Simulation summary

At the PBEsol level, BaPtAu₄ [Cmmm] shows a V/N of 20.8 Å³/atom.
According to HSE06, PbSn₃Te₃Se [Amm2] has a V/N of 31.9 Å³/atom.
According to QSGW, delafossite AgInO₂ [R3̄m] (under uniaxial strain of +2.4% in the [11̄00] direction) has a calculated band gap of 2.59 eV. In experiments on unstrained AgInO2 (α, delafossite, R-3m), the band gap is 1.92 eV.
According to r²SCAN, ordered Sr₀.₂Ca₀.₈O [C2/m] (biaxially strained by +1.6% in the (001) plane, cell otherwise fixed) (remark: without LO-TO splitting) has a top zone-centre optical mode of 467 cm⁻¹.
At the WC level, FeSnSi [I4/mmm] shows a net spin moment of 0.10 μB per atom.
According to PET-OMAD-S (machine-learned potential), MoAs₂ [C2/m] has a GH of 83.83 GPa, a Young's modulus E in the Hill approximation of 210.6 GPa, a Poisson's ratio (Hill) of 0.256, a longitudinal sound velocity vl (polycrystalline) of 5.577 km/s, an aggregate shear-wave velocity VS of 3.192 km/s and a θD^el of 414.4 K.
At the PET-OMat-S (machine-learned potential) level, Fe₂NiRu₅ [I4/mmm] shows a V/N of 12.7 Å³/atom.
According to DD-RSH-CAM, GaAl₅N₆ [P3m1] (under uniaxial strain of -2% in the [0001] direction) has a calculated band gap of 5.03 eV.
According to HSE06+D3, ScHBrI [P6₃mc] (fixed YHBrI cell) has a calculated direct band gap of 3.233 eV.
At the PBEsol level, Pt3RhCu2Al6 [I4mm] (+2% biaxial strain in the (001) plane, other dimensions held) shows an average DOS within approximately ±0.4 eV of the Fermi level of 0.356 states/eV per atom, a strain-induced change in total energy of 11.67 meV atom⁻¹ and a mean in-plane stress (negative in compression) of 6.603 GPa.
At the PBEsol level, ordered MoSi₀.₅Ge₀.₅ [P2/m] (remark: without LO-TO splitting) shows a top zone-centre optical mode of 377 cm⁻¹.
At the r²SCAN level, ordered BiOCl₀.₅I₀.₅ [P4mm] shows a mass per unit volume of 7.547 g/cc, a mean nearest-neighbor separation of 2.632 Å, a cell parameter a of 3.947 Å, a unit-cell parameter c of 8.646 Å and an average of the 4 shortest interatomic distances from the Bi site of 2.333 Å.
According to PBEsol, Au3Ag2 [C2/m] (+2.4% biaxial strain in the (001) plane) (remark: without LO-TO splitting) has a top zone-centre optical mode of 157 cm⁻¹.
At the PET-OMat-S (machine-learned potential) level, Mn₃Co [Pm3̄m] shows a GH of 105.0 GPa, a Young's modulus E in the Hill approximation of 253.2 GPa, a stiffness matrix element C11 of 215.9 GPa, a stiffness matrix element C12 of 107.4 GPa, a stiffness matrix element C44 of 163.0 GPa and a Poisson's ratio (Hill) of 0.206.
At the r2SCAN+SOC level, BaSbAs [Amm2] (under an applied pressure of 4.5 GPa) (remark: doubtful) shows an average DOS within approximately ±0.2 eV of the Fermi level of 0.257 states/eV per atom.
At the TPSS level, Rb2AuI [R-3m] (remark: doubtful) shows an electron effective mass of 0.55 m_0.
According to TM, NaAg₂BiBrCl₅ [P1] has an electron effective mass of 1.05 m_0.
At the BEEF-vdW level, HSbS₂ [C2/m] (biaxially strained by +2.4% in the (010) plane, cell otherwise fixed) shows a lowest zone-center optical phonon frequency (negative if imaginary) of -48.68 cm⁻¹.
At the HSE06 level, MnCuAl₂ [P4/mmm] shows a ΔHf of -0.18 eV per atom.
At the r²SCAN level, ordered Mg₀.₈Zn₀.₂O [R3̄m] shows an electron effective mass of 0.41 m_0.
According to PET-OMat-S (machine-learned potential), SrMgAu₂ [P4/mmm] has a V/N of 23.3 Å³/atom.
According to r²SCAN, AgRuAu2 [I-4m2] has a net spin moment of 0.55 μB per atom.
According to PBEsol, VRh₂Pd [P4/mmm] has a Fermi velocity averaged over the Fermi surface of 2.954 10⁵ m/s, a GH of 138.7 GPa, a Young's modulus E in the Hill approximation of 354.3 GPa, a stiffness matrix element C11 of 399.8 GPa, a stiffness matrix element C12 of 191.5 GPa and a stiffness matrix element C13 of 200.2 GPa.
According to HSE06, RhNiCu [P4mm] has a net spin moment of 0.71 μB per atom.
At the rSCAN level, KAgPo [P4/nmm] shows a calculated direct band gap of 0.481 eV.
According to r2SCAN+SOC, Nb4PdAg [Cmmm] has a V/N of 17.1 Å³/atom.
At the BLYP level, TlGaCl₅F [P1] shows an electron effective mass of 0.49 m_0.
At the SCAN+rVV10 level, PtSnTe3S [P3m1] (+0.5% uniaxial strain along [11-20]) shows an average DOS within approximately ±0.2 eV of the Fermi level of 0.428 states/eV per atom, a strain-induced change in total energy of 0.123 meV atom⁻¹ and a tension-positive uniaxial stress of 0.313 GPa.
According to PET-MAD-S 1.6 (machine-learned potential), Cs₃KH₃Br [Pmmm] has a bulk elastic modulus of 11 GPa.
According to SOGGA, RbTlIn₂Se₂ [P1̄] has a V/N of 29.6 Å³/atom.
At the rVV10 level, γ-GeTe [Pnma] (+3% biaxial strain in the (001) plane, other dimensions held) shows a lowest zone-center optical phonon frequency (negative if imaginary) of 18.79 cm⁻¹.
According to HISS, Hf₂SnSb₃ [P4̄m2] (+0.75% (100) biaxial strain) has an average DOS within approximately ±0.2 eV of the Fermi level of 0.318 states/eV per atom, a strain-induced change in total energy of 1.469 meV atom⁻¹ and a mean in-plane stress (negative in compression) of 1.248 GPa.